Computed values

Calculations on the gas-phase dissociative electron attachment e⁻ + Ge(OH)(iPr-amd) → Ge(iPr-amd) + OH⁻ (iPr-amd: N,N'-diisopropylacetamidinato) with ωB97M-V//ωB97X-D3(BJ) (remark: not checked against measurements) yield a thermochemical reaction threshold ΔE(0 K) of 2.45 eV.
Calculations on the gas-phase ion-pair formation e⁻ + WCl5(OtBu) → WCl5⁻ + OtBu⁺ (rearranged) + e⁻ with B2GP-PLYP-D3(BJ)//ωB97X-D3(BJ) (remark: not checked against measurements) yield a thermochemical reaction threshold ΔE(0 K) of 5.93 eV.